First-principles data

Crystal	Space group	System	Functional	Result
Co<sub>4</sub>Cu<sub>5</sub>Ni intermetallic	P2/m	-	r²SCAN	lattice constant a 4.486 angstrom; cell parameter along the b axis 2.442 angstrom; cell parameter along the c axis 10.46 angstrom; crystallographic density D<sub>x</sub> 9.066 g/cm³; average nearest-neighbor distance ⟨d<sub>NN</sub>⟩ 2.432 angstrom; cell angle beta (conventional cell) 101.9 degrees
AgGe2Te3	C2/c	+2% biaxial strain in the (010) plane	r²SCAN	near-Fermi-level density of states (DOS, window half-width ≈ 0.4 eV) 0.440 states/eV per atom; strain energy per atom 5.714 meV per atom; mean in-plane normal stress in the tension-positive convention 1.806 GPa